Computed values

Crystal	Symmetry	Method	Remark	Formation energy [eV/atom]
LaSn2Ge2	P-3m1	DFT-r2SCAN	-	-0.30
CaLaLuZn	I4/mmm	DFT-r2SCAN	-	-0.11
VIr2Ga	Fm-3m	rSCAN	-	-0.47
Cd6ZnS2Se5	R3m	PET-OMAD-S (machine-learned potential)	-	-0.59
RbAgI2O6	Pm	DFT-r2SCAN	-	-0.64
SnCSi3	Cm	AM05	doubtful: it includes the strain energy of another functional's geometry	0.31
tetraphosphorus triselenide	Pnma	r2SCAN+D3(BJ)	-	-0.04
MgCd3Pd6Si2	R3m	BEEF-vdW	-	-0.48
Cd4ZnS5	I-4m2	DFT-HSE06	-	-0.81
MoRu3Si2	P4/mmm	TPSS	-	-0.51
Cd3TeS2	C2	DFT-PBEsol	-	-0.44
In4AlAsSb4	R3m	AM05	-	-0.09
BaCaAu2P2	P-3m1	DFT-PBEsol	-	-0.94
Ca4SeTe3	Cmmm	PET-OMat-S (machine-learned potential)	-	-1.73
ScYN2	Pmmn	SCAN	doubtful: it includes the strain energy of another functional's geometry	-2.08
MgAu2S4	I41/a	WC	doubtful: it includes the strain energy of another functional's geometry	-0.43